First-principles data

Compound	Symmetry	System	Functional	Remark	Result	measured
ZrPtSi2	Pmn21	(100) surface, 6.1 Å film	DFT-PBEsol	-	WF 4.3 eV	-
NiAs-type PtPb	-	-	DFT-PBEsol	-	density of electronic states g(E) within roughly 0.2 eV on either side of the Fermi level 0.472 states/eV per atom; mean Fermi velocity ⟨vF⟩ 8.188 10⁵ m/s	-
Ca3Sr(111) surface	Pm-3m	9.7 Å thick	DFT-PBEsol	-	surface energy per unit area 0.5 J/m²	-
wurtzite mercury sulfide(10-10) surface	P6_3mc	3.7 Å thick	DFT-PBE	-	ionization potential (IP) 5.5 eV	HgS (phase not stated): ionisation energy 5.9 eV (photoelectric threshold)
Cu2InGaO4	P-3m1	neutral Cu monovacancy, 32-atom supercell, elemental reference states	PBE+D3(BJ)	doubtful: it includes the strain energy of another functional's geometry	defect formation enthalpy ΔHf 1.1 eV	-
Zr2SeS3	-	isolated sheet	PET-OMat-S (machine-learned potential)	doubtful: the cell and its end members may not have kept one structure	enthalpy of mixing from the two-dimensional end members ZrS2 and ZrSe2 of the same structure type 0.705 meV/atom	-
Ge2CSi5	Pm	-	DFT-PBEsol	-	mass per unit volume 3.445 g/cc; average nearest-neighbor distance 2.151 angstrom; lattice parameter along the a axis 6.412 angstrom; b 3.684 angstrom; lattice constant c 6.431 angstrom; lattice angle β of the conventional cell 109.2 deg	-
BaSi2	I41/amd	(110) surface, 8.3 Å film	revPBE	doubtful: it includes the strain energy of another functional's geometry	surface energy per unit area 0.5 J/m²	-
In4GaAs2Sb3	Cm	substitutional Hg impurity at the In site (site 3 of 4), substituted fraction x = 1/12	DFT-PBE	-	theoretical gap between the highest occupied and lowest unoccupied levels 0.000 eV	-
H4MgCdO4	C2/m	isolated sheet, 2L	HSE06@PBE	-	EA 1.3 eV	-
copper chromium disulfide (CuCrS2)	R3m	(11-20) facet, 5.2 Å thick	DFT-r2SCAN	-	largest atomic spin magnetic moment 3.319 μB	-
Ga3AlO6	R3	neutral Ga monovacancy (site 2 of 3), 40 atoms/cell	DFT-PBE	-	total magnetic moment per cell 3 μB; largest atomic spin magnetic moment 0.495 μB	-
PtPb4	Ccce	-	DFT-PBEsol	-	lattice parameter along the a axis 6.691 angstrom; b 12.07 angstrom; lattice constant c 6.682 angstrom; mass per unit volume 12.60 g/cc; average nearest-neighbor distance 2.873 angstrom; minimum interatomic distance 2.873 angstrom	-
Ga2TeSe	P-3m1	sheet, 3 layers	revPBE+D3(BJ)	doubtful	ionization potential (IP) 4.7 eV	-
Mg2TiGeO6	R3	-	DFT-PBEsol	-	orientationally averaged effective hole mass (harmonic average) 1.541 m_0; max. Γ phonon freq. (computed cell) 693.8 cm^-1; ΔE_mix vs. R-3 MgTiO3 and R-3 MgGeO3 25.17 meV/atom	-
pyrite-type palladium diselenide(001) surface	-	15.8 Å thick	DFT-PBEsol	-	surface energy per unit area 0.4 J/m²	-